Calculated properties

Q: What does r2SCAN give for Sc3Zr7Mo2N12 in C2/m?
A: The rigidity modulus is 157 GPa and the Young's modulus is 391 GPa.

Q: What does r2SCAN give for Mg2ZnS3 in Cmc2_1?
A: The rigidity modulus is 24 GPa and the Young's modulus is 65 GPa.

Q: What does r2SCAN give for HfW2B3 in Pnma?
A: The rigidity modulus is 203 GPa and the Young's modulus is 497 GPa.

Task: estimate the r2SCAN result for GeSi7C8 in P63mc.
Answer: rigidity modulus 197 GPa and Young's modulus 456 GPa

Q: What does r2SCAN give for Pd4Ag3Hg in C2/m?
A: The rigidity modulus is 38 GPa and the Young's modulus is 105 GPa.

Task: estimate the r2SCAN+rVV10 result for TlBa6Ru2Nb3O18 in P-3m1.
Answer: rigidity modulus 48 GPa and Young's modulus 122 GPa

Task: estimate the r2SCAN+rVV10 result for ordered RbSe0.25S0.75 in P31m.
Answer: rigidity modulus 8 GPa and Young's modulus 21 GPa

Experimentally, SiO2 (amorphous, fused quartz) has a Young's modulus of 73.1 GPa. Experimentally, SiO2 (amorphous, vitreous) has a shear modulus of 31 GPa (298 K).
Q: What does r2SCAN give for SiO2 in Ia-3d?
A: The rigidity modulus is 30 GPa and the Young's modulus is 81 GPa.

Task: estimate the r2SCAN result for GaB26As27 in I-4m2.
Answer: rigidity modulus 130 GPa and Young's modulus 296 GPa

Task: estimate the r2SCAN result for Ni2Pt in Immm.
Answer: rigidity modulus 92 GPa and Young's modulus 243 GPa

Q: What does r2SCAN give for Cu3HfTa3O12 in P2/c?
A: The rigidity modulus is 103 GPa and the Young's modulus is 267 GPa.

Q: What does r2SCAN give for Sc4Ti3N5 in P6_3/mmc?
A: The rigidity modulus is 124 GPa and the Young's modulus is 305 GPa.

Q: What does r2SCAN give for Ba2AgO3 in Cmcm?
A: The rigidity modulus is 36 GPa and the Young's modulus is 94 GPa.

Q: What does r2SCAN give for YTi31C32 in Pm-3m?
A: The rigidity modulus is 184 GPa and the Young's modulus is 445 GPa.

Q: What does r2SCAN give for La2ThO3Te2 in P4/nmm?
A: The rigidity modulus is 27 GPa and the Young's modulus is 69 GPa.

Task: estimate the r2SCAN result for V4Os in I4/m.
Answer: rigidity modulus 88 GPa and Young's modulus 236 GPa

Task: estimate the r2SCAN result for LaYCo in Immm.
Answer: rigidity modulus 18 GPa and Young's modulus 46 GPa

Q: What does r2SCAN+rVV10 give for Sr4PtBO3N in P4/nmm?
A: The rigidity modulus is 63 GPa and the Young's modulus is 159 GPa.

Q: What does r2SCAN give for OsPt3Si2 in P-4m2?
A: The rigidity modulus is 79 GPa and the Young's modulus is 213 GPa.

Q: What does PBEsol give for TiPt5Si in P4/mmm?
A: The rigidity modulus is 109 GPa and the Young's modulus is 285 GPa.

Task: estimate the r2SCAN+rVV10 result for CuTe in R3m.
Answer: rigidity modulus 8 GPa and Young's modulus 23 GPa

Q: What does r2SCAN give for Sc2BrF5 in P4/mmm?
A: The rigidity modulus is 37 GPa and the Young's modulus is 96 GPa.

Q: What does r2SCAN+rVV10 give for MnHf3Se7 in R-3?
A: The rigidity modulus is 19 GPa and the Young's modulus is 51 GPa.

Task: estimate the r2SCAN result for NbRuSi2 in Immm.
Answer: rigidity modulus 117 GPa and Young's modulus 298 GPa